α-aluminium oxide, Ge_Al-C_O associate, charge +1, spin 1, about C1 symmetry, nucleus: Al with 5 O at 1.79 to 1.99 Å and 1 C at 2.19 Å, 2.19 Å from the atom with the most spin
functional: DD-PBE0 on HSE06 geometries
remark: the sign means little, as η is near 1
²⁷Al C_Q: 4.07 MHz

aluminum nitride, Y_Al-Sc_Al associate, charge -1, spin 1/2, about C1 symmetry, nucleus: Al with 4 N at 1.86 to 1.93 Å, 3.04 Å from the atom with the most spin
functional: HSE06 hybrid DFT
²⁷Al C_Q: -4.04 MHz
EFG asymmetry parameter η: 0.63
Voronoi spin population of the atom: 0.112 electrons
PAW-sphere s spin population of the atom: 0.001 electrons
p-projected spin magnetization within the atom's PAW sphere: 0.013 electrons
integrated d spin density inside the atomic PAW sphere: 0.011 electrons